Task: estimate the r2SCAN+rVV10 result for Sc2SeS2 [#12].
Answer: magnetic moment per atom 0.00 μ_B/atom

Q: What does DFT-r2SCAN give for CaAgSi [#44]?
A: The cell volume per atom is 20.5 Å³ per atom.